Calculated properties

* amorphous In-Ga-Zn oxide (In:Ga:Zn = 2:1:3), 14 O atoms (those within 4 Å of the defect) at an O vacancy holding one H (charge +1; as H on metal; the missing O was bonded to 2 In and 2 Zn; nearest metals Zn at 2.0 Å, In at 2.1 Å, In at 2.4 Å, Zn at 2.5 Å and Zn at 3.5 Å): DFT (r2SCAN) (remark: not checked against measurements; a learned potential made the glass; without the cell's charged background, about 0.2 eV higher per unit of positive charge) mean initial-state O 1s binding-energy shift (relative to the same atoms without the defect) 0.16 eV
* Zn at one Ti site 4.2 Å deep in the TiN(100) slab: RPBE on rescaled rev-vdW-DF2 geometries (remark: the same calculation in rev-vdW-DF2 missed its lab check on pure metals) substitution energy (Zn taken from solid Zn, Ti returned to solid Ti) 3.94 eV
* gallium zinc oxide (amorphous, 1 Ga per 2 Zn), Ga atom (neighbours O at 1.82, 1.83 and 1.84 Å; H at 1.70 Å; nearest metal Zn at 3.03 Å; 1.7 Å from the defect) at an O vacancy holding one H (charge 0; as H on metal; the missing O was bonded to 2 Ga and 1 Zn; nearest metals Zn at 1.6 Å, Ga at 1.9 Å, Ga at 2.1 Å, Zn at 3.1 Å and Zn at 3.5 Å): DFT (r2SCAN) (remark: a learned potential made the glass; this form is never the stable one in HSE06) net s spin on the atom (in its PAW sphere) 0.006 electrons, net p spin on the atom (in its PAW sphere) 0.010 electrons, net d spin on the atom (in its PAW sphere) 0.004 electrons
* HfO$_{2}$ (No. 29), (Ta$_{Hf}$ + Mg$_{Hf}$) complex, charge 0, spin 1/2, about C1 symmetry, nucleus: Hf with 7 O at 2.02 to 2.26 Å, 2.24 Å from the atom with the most spin: PBEsol on HSE06 geometries (remark: this charge is never the stable one; the electron may be partly the host's own; the isotropic part lacks core polarization) isotropic ¹⁷⁷Hf hyperfine coupling a -12.2 MHz, axial ¹⁷⁷Hf hyperfine coupling b (A∥ = a + 2b) 0.02 MHz
* Bi-doped Σ5 (210)[001] symmetric tilt grain boundary of bcc Mo, area per solute atom of 0.89 nm²: DFT (r2SCAN) (remark: not checked against measurements) free-surface segregation energy from a substitutional site in bulk Mo (negative if bound) (solute left where the cleavage finds it) -3.80 eV
* hydroxylated monoclinic ZrO$_{2}$(-111) slab carrying 2.3 terminal OH groups, 2.3 bridging OH groups and 2.3 H$_{2}$O molecules per square nanometer of surface, C atom (in C2H6Ga; bonded to 3 H and Ga; one of 2 alike) of the adsorbed product of the step O-H* + GaMe3 → O-GaMe2* + CH4, adsorbed at a surface density of 0.75 × 10¹⁴ per cm²: r2SCAN+rVV10 (remark: the product may have lower forms) bond length C-H 1.09 Å, bond length C-Ga 1.95 Å, height above the adsorbate-free surface's top heavy atom 1.6 Å
* extra tin atom in phosphosilicate glass with a 1:8 P-to-Si ratio, for q = 0, averaged over cells with only the lowest-energy site of each counted: DFT (r2SCAN) (remark: the glass is a bond-switching model) Bader charge of Sn 1.48 e, net spin moment 0.0 μB
* 5 Mo(CO)6(g) + Si3H8(g) → Mo5Si3(s) + 30 CO(g) + 4 H2(g): rev-vdW-DF2 (remark: this method missed its lab check, putting depositions too far uphill) electronic reaction energy 21.58 eV, reaction free energy with each gas at 1 bar (200 °C) 1.36 eV, reaction free energy with each gas at 1 bar (300 °C) -2.48 eV, reaction free energy with each gas at 1 bar (400 °C) -6.26 eV
* AlH(CH$_{3}$)$_{2}$·CH$_{3}$C(O)OH reactant complex preceding gas-phase protolysis to AlH(CH$_{3}$C(O)O)(CH$_{3}$) + CH$_{4}$, 2S+1 = 1: PBE0-D3(BJ)//ωB97X-D3(BJ) (remark: not checked against measurements) enthalpy at 298 K relative to the separated reactants -94.4 kJ/mol
* gaseous TeO3, name: tellurium trioxide: binary-encounter-Bethe (BEB) theory on Hartree-Fock orbitals with an ωB97M-V threshold (remark: this method missed its lab check) peak total electron-impact ionization cross section 7.19 Å²
* C-type Y$_{2}$O$_{3}$, (Ge$_{Y}$ + Ge$_{Y}$) complex, defect charge -2, 6-fold Y site (Y–O 2.25–2.33 Å) and 6-fold Y site (Y–O 2.28 Å): DFT (r2SCAN) (remark: such values missed their lab check) initial-state O 1s binding-energy shift from the perfect crystal (one atom 1.7 Å from the defect's centre) -0.39 eV, initial-state O 1s binding-energy shift from the perfect crystal (one atom 1.9 Å from the defect's centre) -0.66 eV, initial-state O 1s binding-energy shift from the perfect crystal (one atom 2.7 Å from the defect's centre) -0.29 eV, initial-state O 1s binding-energy shift from the perfect crystal (one atom 3.0 Å from the defect's centre) -0.08 eV, initial-state O 1s binding-energy shift from the perfect crystal (one atom 3.2 Å from the defect's centre) -1.10 eV, initial-state O 1s binding-energy shift from the perfect crystal (one atom 3.4 Å from the defect's centre) -0.98 eV
* zinc-blende InAs (F-43m), Cd on In's site, charge -1: DFT (PBEsol) (remark: the host's gap nearly or wholly closes in this functional) stretching force constant between Cd and As (the 4 nearest As) 4.3 eV/Å²